Calculations on Ba5In3HfTa3O18 (space group P2/m, monoclinic) with DFT-r2SCAN yield a rigidity modulus of 87 GPa and a modulus of elasticity of 221 GPa.

Calculations on Zr3Ni (space group Cmcm, orthorhombic) with DFT-r2SCAN yield a rigidity modulus of 32 GPa and a modulus of elasticity of 88 GPa.

Calculations on LiAl3ON3H (space group C2/m) with DFT-r2SCAN yield a rigidity modulus of 52 GPa and a modulus of elasticity of 123 GPa.

With DFT-r2SCAN, we obtain for BAs (space group P63mc) a rigidity modulus of 138 GPa and a modulus of elasticity of 312 GPa. Measurements on BAs (cubic, F-43m) find a shear modulus of 128 GPa and a Young's modulus of 388 GPa (single crystal).

With DFT-r2SCAN, we obtain for Y2Pd (space group I4/mcm, tetragonal) a rigidity modulus of 15 GPa and a modulus of elasticity of 43 GPa.

With DFT-r2SCAN, we obtain for Sc2AsP (space group P4/nmm, tetragonal) a rigidity modulus of 65 GPa and a modulus of elasticity of 159 GPa.

Calculations on Ca2Ir2In (space group C2/c, monoclinic) with DFT-r2SCAN yield a rigidity modulus of 32 GPa and a modulus of elasticity of 84 GPa.

With r2SCAN+U, we obtain for Li12Fe16SiO32 (space group P-43m, cubic) a rigidity modulus of 73 GPa and a modulus of elasticity of 184 GPa.

With r2SCAN+rVV10, we obtain for LiAl5Te4 (space group I-4, tetragonal) a rigidity modulus of 20 GPa and a modulus of elasticity of 50 GPa.

Calculations on Ni2B (space group Fddd, orthorhombic) with DFT-r2SCAN yield a rigidity modulus of 107 GPa and a modulus of elasticity of 285 GPa.

With DFT-r2SCAN, we obtain for Al2SiO (space group R-3m) a rigidity modulus of 39 GPa and a modulus of elasticity of 101 GPa.

With r2SCAN+rVV10, we obtain for MgAl2Te3Se (space group Aem2, orthorhombic) a rigidity modulus of 18 GPa and a modulus of elasticity of 45 GPa.

Calculations on VReSi4 (space group Cmmm, orthorhombic) with DFT-r2SCAN yield a rigidity modulus of 195 GPa and a modulus of elasticity of 453 GPa.

Calculations on BaHf6N9 (space group P2/m, monoclinic) with DFT-r2SCAN yield a rigidity modulus of 79 GPa and a modulus of elasticity of 203 GPa.

With DFT-r2SCAN, we obtain for NaSrP (space group F-43m, cubic) a rigidity modulus of 20 GPa and a modulus of elasticity of 51 GPa.

With DFT-r2SCAN, we obtain for V4GaC3 (space group P63/mmc, hexagonal) a rigidity modulus of 174 GPa and a modulus of elasticity of 420 GPa.